DFT results

Crystal	Case	Method	Remark	q(E_F = E_VBM), 4H-SiC [e]	Stable defect charge in the n-type limit (E_F = E_CBM) of 4H-SiC [e]
vacancy on the C site near the interface of SiO₂ on the polar faces of 4H-polytype SiC, model 3	0.7 Å into 4H-SiC from interface 2 (C face, (0001̄), 4H-SiC/SiO₂), site bonded to 4 Si	HISS	one site in one model; shallow levels aren't counted; the defect moves or rebonds away from this site; includes a wider rearrangement of the stack	2	0.00